Fr2NiO2 (I4/mmm)
functional: r²SCAN+U+rVV10
Ni 3d orbital occupancy per atom: 8.2
mean energy of the filled nickel 3d states measured from the valence band edge: -2.36 eV
O 2p orbital occupancy per atom: 5.2
mean energy of the filled oxygen 2p states measured from the valence band edge: -1.35 eV

Br8Cu2HfTl (P-1)
functional: r²SCAN+rVV10
shortest Cu–Br distance: 2.35 angstrom
shortest Hf–Br distance: 2.56 angstrom
shortest Tl–Br distance: 3.23 angstrom

P2Th (Pnma)
functional: DFT (r2SCAN)
reflectivity at 450 nm: 53 %
reflectivity at 550 nm: 49 %
reflectivity at 633 nm: 47 %
reflectivity at 650 nm: 46 %

BaCu2(PO4)2 (P-1)
functional: DFT (r2SCAN)
net spin moment: 0.00 Bohr magnetons per atom

In8Sn3Sr3 (Immm)
functional: DFT (r2SCAN)
electronic DOS at the Fermi energy: 0.34 per eV per atom

CrF6FrV (Imma)
functional: r²SCAN+U
francium electric field gradient (Vzz): 2.19 ×10²¹ V/m²
Fr-site field-gradient asymmetry parameter: 0.49
chromium electric field gradient (Vzz): 2.41 ×10²¹ V/m²
Cr-site field-gradient asymmetry parameter: 0.19
magnitude of e²qQ/h at the Cr site: 8.74 MHz
highest-frequency Cr NQR line: 4.39 MHz

Cr3FeP4 (Pm)
functional: DFT (r2SCAN)
iron electric field gradient (Vzz): 1.84 ×10²¹ V/m²
Fe-site field-gradient asymmetry parameter: 0.35

Ti3AlN (Pm-3m)
functional: DFT (r2SCAN)
perceptual lightness L*: 78
a* (CIELAB colour): -6
CIELAB yellow-blue coordinate b*: 1
chroma in the CIE L*a*b* colour space: 6

Ag2CuInF6 (P21/c)
functional: DFT (r2SCAN)
volume magnetization μ0M: 0.017 T
spin polarization P at the Fermi energy: -85 %

C18H16N2O6 (P-1)
functional: r²SCAN+rVV10
heat of formation: -0.31 eV/atom

Ga2MnNb (P4/mmm)
functional: DFT (r2SCAN)
worst-axis ρ0λ: 23.9 ×10⁻¹⁶ Ω m²

NbPtTa2 (P42/mmc)
functional: DFT (r2SCAN)
bare Drude plasma energy: 3.17 eV
minimum unscreened plasma energy over polarizations: 3.00 eV
first (lowest) plasmon energy: 16.46 eV
solar-weighted absorptance of an optically thick sample: 35 %
visible transmittance T_vis at a film thickness of 10 nm: 11 %
bandwidth of hyperbolic dispersion: 0.00 eV